Simulation summary

monoclinic HfO₂(1̄11) hydroxylated with 2.3 nm⁻² terminal and 2.3 nm⁻² bridging OH, then with 3.1 nm⁻² of the OH exchanged for Cl, one impact of a neutral 50 eV Ar atom, incident along the normal, aimed at a point 0.1 Å from the highest Hf atom, on a line that passes 1.87 Å from O at the top and 0.10 Å from Hf 1.0 Å below the top, slab at 0 K | r²SCAN molecular dynamics (remark: not checked against measurements; the pseudopotentials make the closest collision's repulsion too high; one trajectory, not a mean) | outgoing angle of the reflected argon atom with respect to the surface normal 19 ° | deflection angle of the reflected Ar from its incoming direction 161 °
bare Si0.5Ge0.5(100), with buckled dimers (p(2×2)), C atom (bonded to 3 H and Si; one of 6 alike) of intact adsorbed SiMe3(NHSiMe3), coverage 0.82 per nm² | r²SCAN ΔSCF on r²SCAN+rVV10 geometries (remark: not checked against measurements; one random arrangement of the alloy) | core-level C 1s binding-energy shift (relative to C bonded to 3 H and Si in gaseous SiMe3(NHSiMe3)) 0.15 eV | initial-state part of the C 1s shift (relative to C bonded to 3 H and Si in gaseous SiMe3(NHSiMe3)) 1.61 eV | final-state (screening) part of the C 1s shift (relative to C bonded to 3 H and Si in gaseous SiMe3(NHSiMe3)) -1.46 eV
trigonal Te in P3121, interstitial K | r²SCAN+rVV10 | Bader charge of the K atom in charge state +1 0.71 e
gallium nitride, P_N-Gaᵢ, in its lowest form at each charge | DFT-HSE06 (remark: not checked against measurements) | (3+/+) charge transition level above the VBM 2.01 eV | ∂(ε(+3/+1) − E_VBM)/∂P 12 meV/GPa | ∂(E_CBM − ε(+3/+1))/∂P 26 meV/GPa
TiSi(210) slab with one Cu atom substituted at the Si site 3.4 Å below its Si/Ti-terminated surface, axes b < c < a | rev-vdW-DF2 (remark: this method missed its lab check on pure metals) | ΔE_sub (Cu from Cu(s), Si to Si(s)) 1.37 eV | solute segregation energy (zero at the corresponding site 5.0 Å deep, negative where this site is more stable) 0.04 eV
Cl-terminated Ge(111) (one Cl per top Ge) with 21.7 O per nm² adsorbed, 1.25 nm² cell | r²SCAN+rVV10 (remark: a rebuilt layer, which a real surface needn't reach; this method missed its lab check on level shifts) | HOMO level of the slab's upper half relative to vacuum -6.38 eV | conduction band edge of the slab's upper half on the absolute (vacuum) scale -4.43 eV
hafnium silicate in #141, Bi_Hf, net spin 1 μB at charge 0 and 0 μB at charge -1 | DFT-HSE06 (remark: such barriers missed their lab check, and real ones can be far lower) | classical activation energy for hole capture at charge -1, from the CC diagram 0.46 eV | Marcus barrier for hole capture in charge state -1 0.34 eV
unsupported (100) film of bct (P42/mnm) ZnO, 6 cation layers thick, indexed on a 5.5 × 5.5 × 3.3 Å cell, 2×1 cell, with 2 HF taken up on each face per 36 Å² cell | r²SCAN on r²SCAN+rVV10 geometries (remark: not checked against measurements; sensitive to the arrangement of H) | vacuum-level difference ΔE_vac between the two sides (absolute value) 0.00 eV